## ScGaAlN3 (P3m1), point defect Si_Ga (site 2 of 2), 1/6 substitution
PBE results
remark: doubtful: the moment doesn't fit the electron count, so bands are partly filled on this k-mesh
total spin moment per cell: 0.875 μ_B
max. atomic spin moment m_s: 0.156 μ_B

## ordered Al0.25In0.75P (P-43m), neutral point defect P_i, 32-atom supercell
r2SCAN results
total spin moment per cell: 1 μ_B
max. atomic spin moment m_s: 0.248 μ_B

## ordered Zr0.5Ti0.5Si (010) surface (Pmc21), t_film = 10.4 Å
PBE results
average distance from each atom to its closest neighbor: 2.527 angstrom
film thickness t from the outermost nuclear positions: 9.335 angstrom
shortest interatomic contact: 2.391 angstrom

## MoReSe4 (C2/m), free-standing 2D crystal, 2 layers thick
PBE+D3(BJ) results
density of electronic states g(E) within roughly 0.2 eV on either side of the Fermi level: 0.445 states/eV per atom

## PtCu2Al6 (P-3m1), point defect Si_Al (next to 1 Cu and 3 Pt), with 16.7% silicon
PBEsol results
lattice constant a: 4.067 angstrom
c-axis length: 9.956 angstrom
average nearest-neighbor distance at the 4-coordinate dopant site: 2.471 angstrom
per-atom volume change ΔV/V_0: -2.102 %

## MnSi2 (manganese disilicide) (I4/mcm), (101) surface plane, t_film = 9.0 Å
r2SCAN results
remark: doubtful
density of electronic states g(E) within roughly 0.2 eV on either side of the Fermi level: 0.675 states/eV per atom

## monoclinic hafnium dioxide (010) surface, t_film = 10.3 Å
PBEsol results
ionisation energy: 3.6 eV

## hexagonal niobium diboride, point defect Ti_Nb, +1.2% biaxial strain in the (0001) plane, 1/8 doping
TPSS results
remark: doubtful: it includes the strain energy of another functional's geometry
ΔE_sub: -1.2 eV

## perovskite barium metastannate, neutral point defect Va_Sn, 40-atom supercell, referenced to the pure elements
PW91 results
remark: doubtful: it includes the strain energy of another functional's geometry
ΔE_f: 9.2 eV

## SrLaSi4 (P2/c)
MACE-MPA-0 (machine-learned potential) results
bulk modulus B: 68 GPa

## RuNi2Si6 (110) surface (Immm), t_film = 6.3 Å
RPBE results
E_vac − E_F: 4.8 eV

## ordered Hf0.5Zr0.5O2 (010) surface (Pmmn), t_film = 3.6 Å
HSE06@PBE results
theoretical VBM–CBM gap: 5.5 eV

## ordered TiNCl0.5Br0.5 (Pmm2), free-standing 2D crystal, 1 monolayer
LDA results
theoretical smallest direct gap: 0.515 eV

## SrSnN2 (100) surface (P4/nmm), t_film = 6.0 Å
PBE results
average distance from each atom to its closest neighbor: 2.193 angstrom
film thickness t from the outermost nuclear positions: 4.129 angstrom
shortest interatomic contact: 2.030 angstrom

## schafarzikite-type NiSb2O4, point defect Bi_Sb, 1/8 substitution
PBEsol results
remark: not the ground state
c-axis length: 6.044 angstrom
average nearest-neighbor distance at the 3-coordinate dopant site: 2.129 angstrom
per-atom volume change ΔV/V_0: 0.186 %

## InGa2As2Sb (P3m1), (11-20) surface, 8.5 Å film
PBE results
surface energy σ: 0.3 J/m^2

## ordered AlP0.25Sb0.25As0.5 (I-4), neutral point defect Va_As (site 1 of 2), 32-atom supercell
r2SCAN results
remark: doubtful
total spin moment per cell: 0.329 μ_B
max. atomic spin moment m_s: 0.033 μ_B

## antiperovskite Ca3PbO, point defect F_O, 1/7 substitution
PBEsol results
ΔE_sub: 1.1 eV

## WGeSi (001) surface (C2/m), t_film = 18.1 Å
PBEsol results
E_vac − E_F: 4.9 eV

## ordered InP0.5As0.5 (R3m), neutral point defect P_In (next to 3 As and 1 P), 28-atom supercell
PBE results
mean radial displacement of the defect's first coordination shell (positive outward): -0.127 angstrom
max. displacement of host atoms: 0.134 angstrom

## WSSe, point defect Bi_Se in a sheet, with 14.3% bismuth
PBE results
total spin moment per cell: 0.980 μ_B
max. atomic spin moment m_s: 0.249 μ_B

## InGaAlAs3 (Pmm2), point defect Zn_Al (site 2 of 2), with 25% zinc
PBEsol results
lattice constant a: 4.091 angstrom
unit-cell parameter b: 12.21 angstrom
c-axis length: 5.849 angstrom
average nearest-neighbor distance at the 4-coordinate dopant site: 2.440 angstrom
per-atom volume change ΔV/V_0: -0.442 %

## KInTe2 (I4/mcm), point defect Pb_In, 1/8 substitution
r2SCAN results
remark: doubtful: it includes the strain energy of another functional's geometry
ΔE_sub: 1.0 eV

## CuNi3Sn2, (001) film, about 13 Å thick ({001} on the underlying tetragonal axes)
PBE results
lattice constant a: 3.609 angstrom
unit-cell parameter b: 3.879 angstrom
average distance from each atom to its closest neighbor: 2.545 angstrom
thickness t measured between outermost atomic centres: 10.52 angstrom